DFT results

| compound | symmetry | system | theory | remark | top optical phonon [cm⁻¹] |
|---|---|---|---|---|---|
| hexagonal tricobalt nitride (Co3N) | P-6m2, no. 187 | - | DFT (PBEsol) | without LO-TO splitting | 553 |
| rhombohedral YLaSbTe | R3m, no. 160 | - | DFT (PBEsol) | without LO-TO splitting | 170 |
| Heusler AlNi2Ta | - | ε_biax = +0.5% in the (001) plane | DFT (r2SCAN) | without LO-TO splitting | 311 |
| Hf2GaSb3 | P-4m2 | - | PET-MAD-S 1.6 (machine-learned potential) | without LO-TO splitting | 183 |
| Cs3NaAu2AsP | Pm | - | PET-MAD-S 1.6 (machine-learned potential) | without LO-TO splitting | 284 |
| Cu2ZnO4 | I41/amd | - | DFT (r2SCAN) | without LO-TO splitting | 696 |
| cubic MgTaIrZn intermetallic | F-43m, no. 216 | - | BLYP | without LO-TO splitting | 305 |
| trigonal Mg2STe | P3m1, no. 156 | -2% [0001] uniaxial strain | PET-OMat-S (machine-learned potential) | without LO-TO splitting | 366 |